Task: estimate the r2SCAN+rVV10 shifted to the HSE06 gap result for monoclinic BaAg2GeSe2S2 (No. 5).
Answer: refractive index at 589 nm (nearly perpendicular to the bc plane) 2.57, refractive index at 589 nm (at 5° from c) 2.84 and refractive index at 589 nm (along b) 2.85

Task: estimate the r2SCAN shifted to the HSE06 gap + spin-orbit coupling result for orthorhombic KTl (No. 64).
Answer: refractive index at 589 nm (along a) 2.11, refractive index at 589 nm (along b) 2.24 and refractive index at 589 nm (along c) 2.65

Task: estimate the r2SCAN shifted to the HSE06 gap result for tetragonal Zn2GeS4 (No. 121).
Answer: refractive index at 589 nm (across c) 2.44 and refractive index at 589 nm (along c) 2.42

Task: estimate the r2SCAN+U shifted to the HSE06 gap result for monoclinic FePuF5 (No. 15).
Answer: refractive index at 589 nm (along b) 1.51, refractive index at 589 nm (at 4° from c) 1.52 and refractive index at 589 nm (nearly perpendicular to the bc plane) 1.54

Q: What does r2SCAN shifted to the HSE06 gap give for orthorhombic SrSi2O5 (No. 64)?
A: The refractive index at 589 nm (along a) is 1.77, the refractive index at 589 nm (along b) is 1.78 and the refractive index at 589 nm (along c) is 1.76.

Task: estimate the r2SCAN+rVV10 shifted to the HSE06 gap result for monoclinic ZnGa2Te2S2 (No. 5).
Answer: refractive index at 589 nm (along b) 2.88, refractive index at 589 nm (nearly perpendicular to the ab plane) 2.96 and refractive index at 589 nm (at 7° from a) 3.07

Task: estimate the r2SCAN+rVV10 shifted to the HSE06 gap result for trigonal TlCuGa2Br8 (No. 147).
Answer: refractive index at 589 nm (across c) 2.06 and refractive index at 589 nm (along c) 2.05

Q: What does r2SCAN+U shifted to the HSE06 gap give for rhombohedral CaLa2MnO6 (No. 148)?
A: The refractive index at 589 nm (across c) is 2.24 and the refractive index at 589 nm (along c) is 2.19.